Computed values

| Formula | Space group | System | Method | Remark | Result |
|---|---|---|---|---|---|
| diamond cubic Si | Fd-3m | interstitial Al, charge +1 | r²SCAN + T-matrix | not checked against measurements | lowest phonon scattering resonance frequency (sharp or broad) from phase-shift analysis 7.1 THz |
| α-cristobalite SiO₂(101) slab bearing 4.9 single silanols (≡Si-OH) per square nanometer of surface | - | band of the Si-O stretch of O bonded to Hf and Si (mixed with the Hf-O stretch of O bonded to Hf and Si; one mode per cell) at the reacting site after the step Hf-O-H* + ZnEt2 → Hf-O-ZnEt* + C2H6 (earlier: HfCl4 binds at O-H and loses Cl as HCl, then H2O replaces the grafted group's Cl with OH, releasing HCl (three times)), 1.6 nm² cell | r²SCAN+rVV10 | the product may have lower forms | average length of the stretching bonds 1.610 Å; Cartesian interatomic force constant along the bond 26.4 eV/Å²; contribution of the assigned motion to the band 60 % |
| Ti_Ru substitutional defect at the coincidence-site interface of RuAl(110) and TiN(111) with N termination of TiN | - | substituting for Ru 0.4 Å from the interface plane, one solute atom per 1.64 nm², matched at 13:21 surface cells, rotated by 11.3°, TiN strained by 1.7% and -1.2% | r2SCAN | not checked against measurements; an idealized interface, with no sites tried inside the TiN | energy change on moving the solute from a substitutional site in bulk RuAl to the segregation site -1.79 eV |
| T-phase (P4mm) PbZr₀.₅Ti₀.₅O₃ (001) layer between two grounded Ir (001) contacts | - | 17 cation planes thick, ending in PbO, ordered alloy, fcc Ir strained to fit the film, abrupt single-domain model | LDA on r²SCAN+rVV10 geometries | the same calculation in r2SCAN+rVV10 missed its lab check; includes any change in the interface's bonding | n-type SBH difference between polarization states (away from minus toward the electrode) -0.04 eV |
| monoclinic ZrO₂ | P2₁/c | antimony dopant on a zirconium site (Sb_Zr), net spin 0 μB at charge +1 and 1 μB at charge 0 | HISS | one charge is never the lowest (negative U); the host also self-traps holes; such values missed their lab check | free-to-bound emission linewidth at 0 K (hole capture in charge state 0) 0.61 eV |
| amorphous Al₂O₃ with one added Au atom | - | charge +1, mean over cells' lowest sites | r2SCAN | a learned potential made the glass | QTAIM charge of Au 0.36 e; total spin moment M_tot 0.0 Bohr magnetons |
| MgO | - | boron–nitrogen complex (B_Mg–N_O), charge -1, spin 1/2, about Cs symmetry, nucleus: Mg with 5 O at 2.02 to 2.15 Å, 1 N at 2.09 Å and 1 B at 2.38 Å, 2.38 Å from the atom with the most spin | DD-PBE0 on HSE06 geometries | this charge is never the stable one | ²⁵Mg quadrupolar coupling constant C_Q -7.54 MHz; site spin magnetisation (Voronoi-cell integration) 0.009 electrons |
| amorphous indium gallium zinc oxide with an atomic ratio of In:Ga:Zn = 2:1:3 | - | O atom (bonded to 2 In and 2 Zn; 2.95 Å from the defect) at an O vacancy with two H 3.6 and 3.9 Å away (charge +2; as one H on metal and a hydroxyl; the missing O was bonded to 1 In and 3 Zn; the metals nearest to the vacant site are Zn at 1.7 Å, Zn at 2.2 Å, Zn at 2.2 Å, In at 2.5 Å and Zn at 3.0 Å) | LAK on r²SCAN geometries | such values missed their lab check; a learned potential made the glass | C_Q (e²qQ/h) of ¹⁷O 4.81 MHz |